First-principles data

Q: What does LDA (Quantum ESPRESSO, on a learned potential's structure, mesh ang: 45) give for a Σ19(116) grain boundary in Mo, second form?
A: The GB energy is 2.161 J m-2.